Simulation summary

Hf₃C₂Si in P6₃/mmc, hexagonal; PET-MAD-S 1.6 (machine-learned potential); bulk elastic modulus 173 GPa